First-principles data

TlScSeS (R3m, No. 160)
functional: r²SCAN+rVV10
average electron effective mass: 0.51 m₀

Cs2PbCdBr6 (Fm-3m, No. 225)
functional: r²SCAN+rVV10
average electron effective mass: 0.28 m₀

Al4(PO4)3(OH)3 (C2/c)
functional: r²SCAN
average electron effective mass: 0.48 m₀

SrCuPuS3 (Cmcm, No. 63)
functional: r²SCAN
average electron effective mass: 5.00 m₀

RuGa3 (P42/mnm)
functional: r²SCAN
average electron effective mass: 0.85 m₀

Ba11P10 (Immm, No. 71)
functional: r²SCAN+rVV10
average electron effective mass: 1.10 m₀

KSrVSe4 (P21/m, No. 11)
functional: r²SCAN+rVV10
average electron effective mass: 1.60 m₀

RbNbBr3Cl3 (R3m)
functional: r²SCAN+rVV10
average electron effective mass: 1.80 m₀

C12H8O10P2W2 (P-1, No. 2)
functional: r²SCAN+rVV10
average electron effective mass: 3.40 m₀

C21H21ClO3Sn (R3, No. 146)
functional: r²SCAN+rVV10
average electron effective mass: 1.30 m₀

Ba6BiAs2P (P21/c, No. 14)
functional: r²SCAN+rVV10
average electron effective mass: 0.26 m₀

CaBi2(O2)(PO4)2 (Fdd2, No. 43)
functional: r²SCAN
average electron effective mass: 1.00 m₀

Cs3AgO2 (Pnnm, No. 58)
functional: r²SCAN+rVV10
average electron effective mass: 1.00 m₀

Cs2RbTiBr6 (Pmmn, No. 59)
functional: r²SCAN+U+rVV10
average electron effective mass: 4.10 m₀

NaCaB5O9 (P21/c)
functional: r²SCAN
average electron effective mass: 0.67 m₀

C4H10N2O (P21/c, No. 14)
functional: r²SCAN+rVV10
average electron effective mass: 5.30 m₀

Er(HSO4)3-II
functional: r²SCAN
average electron effective mass: 2.10 m₀

C3H9Al3NO14P3 (Cc)
functional: r²SCAN+rVV10
average electron effective mass: 15.00 m₀

C2H5ClN4 (P21/c)
functional: r²SCAN+rVV10
average electron effective mass: 8.50 m₀

Ta3TeBr4Cl3 (P3m1)
functional: r²SCAN+rVV10
average electron effective mass: 2.50 m₀

Sr4RhO6 (R-3c, No. 167)
functional: r²SCAN
average electron effective mass: 5.40 m₀

RbLuO2 (P63/mmc)
functional: r²SCAN
average electron effective mass: 0.58 m₀

InBr (I41/amd)
functional: r²SCAN+rVV10
average electron effective mass: 0.28 m₀

PbFCl-type PrOCl (P4/nmm)
functional: r²SCAN
average electron effective mass: 0.52 m₀